| compound | space group | system | theory | remark | result |
|---|---|---|---|---|---|
| A-type lanthanum oxide | - | Zr incorporated on the La sublattice next to N incorporated on the O sublattice (Zr_La–N_O) | HSE | the host may rearrange around N_O(+2) | binding energy of the complex (isolated defects minus complex) for N_O²⁺ + Zr_La⁺ ⇌ (N_O-Zr_La)³⁺ 0.57 eV |
| C-type yttrium oxide | - | Si incorporated on the Y sublattice next to Al incorporated on the Y sublattice (Si_Y–Al_Y) | r²SCAN | some electrons of Al_Y–Si_Y(-2) may be the host's own | binding energy of the complex (isolated defects minus complex) for Al_Y⁻ + Si_Y⁻ ⇌ (Al_Y-Si_Y)²⁻ 0.33 eV |
| quartz (silica) | P3₂21, no. 154 | Mg incorporated on the Si sublattice next to C incorporated on the O sublattice (Mg_Si–C_O) | r²SCAN | the host may rearrange around Mg_Si(0) | binding energy of the complex (isolated defects minus complex) for C_O⁰ + Mg_Si⁰ ⇌ (C_O-Mg_Si)⁰ 4.63 eV |
| h-boron nitride | P6₃/mmc, no. 194 | B vacancy defect next to C incorporated on the N sublattice (Vac_B–C_N) | HSE | C_N–v_B(-3) may not be converged; C_N–v_B can rearrange into a lower defect; v_B can rearrange into a lower defect | binding energy of the complex (isolated defects minus complex) for C_N⁻ + Vac_B²⁻ ⇌ (C_N-Vac_B)³⁻ -0.87 eV |
| β-silicon nitride | - | Si vacancy defect next to C incorporated on the Si sublattice (Vac_Si–C_Si) | HSE | C_Si–v_Si can rearrange into a lower defect; v_Si can rearrange into a lower defect | binding energy of the complex (isolated defects minus complex) for neutral defects 2.36 eV |
| hexagonal gallium nitride | - | H interstitial defect next to Zn incorporated on the Ga sublattice (Hᵢ–Zn_Ga) | HSE | - | binding energy of the complex (isolated defects minus complex) for p-type limit, E_F = E_v 0.96 eV; binding energy of the complex (isolated defects minus complex) for E_F = E_v + E_g/2 1.30 eV; binding energy of the complex (isolated defects minus complex) for n-type limit, E_F = E_c 0.57 eV; binding energy of the complex (isolated defects minus complex) for neutral defects 4.16 eV |
| zincite (zinc oxide) | - | N incorporated on the O sublattice next to Ag incorporated on the Zn sublattice (N_O–Ag_Zn) | PBE0 | the host may rearrange around N_O(+3) | binding energy of the complex (isolated defects minus complex) for Ag_Zn⁰ + N_O³⁺ ⇌ (Ag_Zn-N_O)³⁺ 1.56 eV |
| 2H-molybdenum disulfide | P6₃/mmc, no. 194 | Nb incorporated on the Mo sublattice next to Cl incorporated on the S sublattice (Nb_Mo–Cl_S) | HSE | - | binding energy of the complex (isolated defects minus complex) for p-type limit, E_F = E_v 0.71 eV; binding energy of the complex (isolated defects minus complex) for E_F = E_v + E_g/2 0.71 eV; binding energy of the complex (isolated defects minus complex) for n-type limit, E_F = E_c 0.23 eV; binding energy of the complex (isolated defects minus complex) for neutral defects 1.60 eV |
| monoclinic gallium oxide | - | Mg incorporated on the Ga sublattice next to C incorporated on the O sublattice (Mg_Ga–C_O) | HSE | - | binding energy of the complex (isolated defects minus complex) for C_O³⁺ + Mg_Ga⁻ ⇌ (C_O-Mg_Ga)²⁺ 1.13 eV; binding energy of the complex (isolated defects minus complex) for C_O⁺ + Mg_Ga⁻ ⇌ (C_O-Mg_Ga)⁰ 0.40 eV; binding energy of the complex (isolated defects minus complex) for C_O⁰ + Mg_Ga⁻ ⇌ (C_O-Mg_Ga)⁻ -1.06 eV; binding energy of the complex (isolated defects minus complex) for C_O⁻ + Mg_Ga⁻ ⇌ (C_O-Mg_Ga)²⁻ -1.19 eV |
| CuAu-I ordered InGaAs2 | P-4m2 | Be on Ga's site next to Si on In's site, an ordered alloy | r²SCAN | - | binding energy of the complex (isolated defects minus complex) for Be_Ga⁻ + Si_In⁺ ⇌ (Be_Ga-Si_In)⁰ 0.23 eV |
| rocksalt magnesium oxide | - | magnesium divacancy (Vac_Mg–Vac_Mg) | HSE | v_Mg–v_Mg(0) can rearrange into a lower defect; the host may rearrange around v_Mg–v_Mg(0) | binding energy of the complex (isolated defects minus complex) for neutral defects 1.21 eV |
| cubic boron arsenide | - | Si incorporated on the As sublattice next to Si incorporated on the As sublattice (Si_As–Si_As) | r²SCAN | - | binding energy of the complex (isolated defects minus complex) for Si_As⁻ + Si_As⁻ ⇌ (Si_As-Si_As)²⁻ -0.44 eV |
| silicon-I | - | substitutional S next to substitutional S (S_Si–S_Si) | r²SCAN | - | binding energy of the complex (isolated defects minus complex) for S_Si⁺ + S_Si⁺ ⇌ (S_Si-S_Si)²⁺ 2.13 eV; binding energy of the complex (isolated defects minus complex) for S_Si⁰ + S_Si⁺ ⇌ (S_Si-S_Si)⁺ 2.27 eV; binding energy of the complex (isolated defects minus complex) for S_Si⁰ + S_Si⁰ ⇌ (S_Si-S_Si)⁰ 2.18 eV |
| cubic scandium oxide | - | H interstitial defect next to N incorporated on the O sublattice (Hᵢ–N_O) | HSE | - | binding energy of the complex (isolated defects minus complex) for N_O²⁺ + Hᵢ⁺ ⇌ (N_O-Hᵢ)³⁺ -0.30 eV; binding energy of the complex (isolated defects minus complex) for N_O⁻ + Hᵢ⁺ ⇌ (N_O-Hᵢ)⁰ 1.56 eV; binding energy of the complex (isolated defects minus complex) for N_O⁻ + Hᵢ⁻ ⇌ (N_O-Hᵢ)²⁻ -0.19 eV |
| monoclinic hafnium oxide | - | Sc incorporated on the Hf sublattice next to N incorporated on the O sublattice (Sc_Hf–N_O) | HSE | N_O–Sc_Hf(+4) has rearranged away from the named sites | binding energy of the complex (isolated defects minus complex) for N_O⁴⁺ + Sc_Hf⁰ ⇌ (N_O-Sc_Hf)⁴⁺ 1.85 eV |
| diamond-cubic germanium | Fd3̄m, no. 227 | substitutional In next to substitutional In (In_Ge–In_Ge) | r²SCAN | - | binding energy of the complex (isolated defects minus complex) for In_Ge⁻ + In_Ge⁻ ⇌ (In_Ge-In_Ge)²⁻ -0.70 eV |